DFT results

With TPSS, we obtain for ZnBe2Cd2Mg3S8 in #3 (remark: doubtful: it includes the strain energy of another functional's geometry) an energy of mixing from Mg3Cd2Zn3S8 and Mg3Cd2Be3S8 in the Cmm2 structure of -7.527 meV/atom.